Computed values

According to LDA, a neutral oxygen interstitial in rhenium nitride tetrachloride (I4) (24-atom cell, from the pure elements) (remark: doubtful: it includes the strain energy of another functional's geometry) has a defect formation energy of -0.32 eV.